wurtzite MgO [P63mc]; MS2; calculated energy gap: 3.76 eV [lab value: MgO (magnesia, Fm-3m): band gap = 7.8 eV]
TiNbNi3Al3 [R3m]; PBEsol; electronic density of states near the Fermi level (within about 0.2 eV): 0.349 states/eV per atom
GeBi2Te4, freestanding sheet, uniaxial strain of +2% parallel to the shortest primitive vector, no Poisson relaxation; PW91; conduction band minimum below the vacuum level: 4.35 eV
BiSbAs2O10 [P-1], -2% (100) biaxial strain; PBE; calculated Eg^dir: 1.249 eV
B1 CdO; PET-OMat-S (machine-learned potential); polycrystalline longitudinal sound velocity: 4.799 km/s; transverse acoustic velocity vT in polycrystalline form: 2.337 km/s; elastic Debye temperature θD: 326.8 K [lab value: Debye temperature = 255 K (NaCl type, 298 K, diffraction, X-ray Debye-Waller factors)]
SnSi4 [R3m], +0.75% biaxial strain in the (0001) plane; MACE-MPA-0 (machine-learned potential); V/N: 23.5 Å^3/atom
ordered Sr0.5Ca0.5HfO3 [Fm-3m], lattice parameters set to SrCaTi2O6 values; PBE (remark: doubtful); harmonic average of the effective mass of holes over crystal directions: 1.141 mₑ
antiperovskite Sc3TlC; PET-OMat-S (machine-learned potential); formation energy from the elements: -0.65 eV atom⁻¹
PtSSe, sheet; LDA (VWN); calculated Eg^dir: 1.575 eV
La3YC [Pm-3m]; PET-MAD-S 1.6 (machine-learned potential); formation energy from the elements: -0.02 eV atom⁻¹
SiIn [P63mc]; LDA; electronic density of states near the Fermi level (within about 0.2 eV): 0.511 states/eV per atom; mean magnitude of the group velocity on the Fermi surface: 7.363 10⁵ m/s
CdI2, sheet, +3% biaxial strain in its plane; LDA; harmonic average of the effective mass of holes over crystal directions: 0.597 mₑ; total energy per atom referenced to zero strain: 10.05 meV per atom; mean in-plane 2D stress (positive = tensile): 1.059 N/m